Simulation summary

Task: estimate the rVV10 result for Fe2NiTe2 [Ibam].
Answer: heat of formation 0.0 eV/atom

Task: estimate the MACE-MPA-0 (machine-learned potential) result for As2CrLa [R-3m, rhombohedral].
Answer: heat of formation -0.8 eV/atom

Task: estimate the PBEsol result for NiPd2Si4 [C2/m, monoclinic].
Answer: heat of formation -0.4 eV/atom

Q: What does r2SCAN+D3(BJ)-ATM+SOC give for Br5SbSr4 [C2/m, monoclinic] (remark: doubtful: it includes the strain energy of another functional's geometry)?
A: The heat of formation is -2.3 eV/atom.